Simulation summary

tetragonal AlZn₂AgTe₄ (I-42m), pressure: 1.5 GPa / DFT (LDA) / lowest zone-center optical phonon frequency (negative if imaginary): 42.00 1/cm
rhombohedral Zn₅Mg₂S₅Te₂ (R3m) / DFT-r2SCAN / lowest zone-center optical phonon frequency (negative if imaginary): 30.73 1/cm
orthorhombic HgCdMgS₃ (Imm2) / DFT-r2SCAN / lowest zone-center optical phonon frequency (negative if imaginary): 32.32 1/cm / mean κ_lat (T = 300 K): 2.295 W m-1 K-1 / average lattice thermal conductivity of the isotopically pure crystal at 300 K: 2.344 W m-1 K-1
wurtzite InSb (P6₃mc), +1.5% [0001] uniaxial strain, lateral dimensions fixed / PET-OMat-S (machine-learned potential) / lowest zone-center optical phonon frequency (negative if imaginary): 30.01 1/cm
CoPdO₂ delafossite, +1.5% [1-100] uniaxial strain / MACE-MPA-0 (machine-learned potential) / lowest zone-center optical phonon frequency (negative if imaginary): 92.48 1/cm
rhombohedral In₂ScNaCl₆ (R3) / DFT-HSE06 / lowest zone-center optical phonon frequency (negative if imaginary): 27.39 1/cm
rhombohedral MoWTaP₃ (R3) / DFT-PBEsol / lowest zone-center optical phonon frequency (negative if imaginary): 151.3 1/cm
rhombohedral Al₄In₃P₄As₃ (R3m) / DFT-PBEsol / lowest zone-center optical phonon frequency (negative if imaginary): 29.69 1/cm
tetragonal GaPtLaZn₂ (I4mm) / DFT-PBEsol / lowest zone-center optical phonon frequency (negative if imaginary): 56.02 1/cm
orthorhombic Au₅Nb (Cmmm) / DFT-HSE06 / lowest zone-center optical phonon frequency (negative if imaginary): 57.62 1/cm
tetragonal Sn₂PtFeNb₂ (I-42d), biaxially strained by -1.5% in the (100) plane / DFT-PBEsol / lowest zone-center optical phonon frequency (negative if imaginary): 98.77 1/cm
tetragonal Sn₂ScMg (P4/mmm) / AM05 / lowest zone-center optical phonon frequency (negative if imaginary): 97.92 1/cm